First-principles data

Zr2TaVNb12 (space group Imm2) by r²SCAN+SOC (remark: doubtful: it includes the strain energy of another functional's geometry) => energy of mixing ΔE_mix (reference states: ZrTaNb6 and ZrVNb6, both in space group Amm2) -0.660 meV atom⁻¹